Calculations on vacancy-mediated migration of Sb in nickel monoaluminide (space group Pm-3m, No. 221) (from Sb_Ni plus V_Ni, ground-state pair has Sb moved to the Al sublattice, rich-limit chemical potentials from the elements or vanishing vacancy formation energy, competing compounds neglected) with PBEsol on r²SCAN geometries (remark: the same calculation in r2SCAN missed its lab check; may not be converged with the cell's size; an upper bound; diffusion in real samples may be far faster) yield an Ea for diffusion, equilibrium cv, Ni-rich of 2.94 eV and an Ea for diffusion, equilibrium cv, Al-rich of 1.82 eV.
Calculations on Mn migration by the vacancy mechanism in ScAl (space group Pm-3m) (on Sc's site, paired with a vacancy of Sc, rich limits set by the pure elements or spontaneous vacancies, ignoring other compounds) with RPBE on r²SCAN geometries (remark: the same calculation in r2SCAN missed its lab check; the whole cell distorts, so it may depend on the cell's size; an upper bound; diffusion in real samples may be far faster) yield an Ea for diffusion, equilibrium cv, Sc-rich of 2.37 eV and an Ea for diffusion, equilibrium cv, Al-rich of 1.50 eV.